First-principles data

We ran optB88-vdW on a neutral missing Ti atom (v_Ti) in HfZrTiN₃ (space group P3m1) (vs. pure elements, 24 atoms/cell) (remark: doubtful: it includes the strain energy of another functional's geometry) and found that its defect formation energy is 3.2 eV.

When In-site Zn (Zn_In) (site 4 of 4) in In₄Se₃S (space group P3m1) (1 in every 16 substituted) is calculated with PBE+D3(BJ) (remark: doubtful: the moment doesn't fit the electron count, so bands are partly filled on this k-mesh), the net magnetic moment of the simulation cell (spin only) is 0.556 μ_B and the maximum local spin moment is 0.030 μ_B.